crystal & space group & case & method & remark & shortest W-W distance (among the unstrained crystal's neighbours, at the highest stress) [Å] & longest W-W distance (among the unstrained crystal's neighbours, at the highest stress) [Å] & shortest Si-Si distance (among the unstrained crystal's neighbours, at the highest stress) [Å] & longest Si-Si distance (among the unstrained crystal's neighbours, at the highest stress) [Å] & shortest W-Si distance (among the unstrained crystal's neighbours, at the highest stress) [Å] & longest W-Si distance (among the unstrained crystal's neighbours, at the highest stress) [Å] \\
\hline
W₅Si₃ & No. 140 & W₅Si₃-type phase, stretched in the [001] direction under uniaxial stress conditions & r2SCAN & past the first instability in r2SCAN & 2.67 & 3.63 & 3.39 & 3.39 & 2.35 & 3.65 \\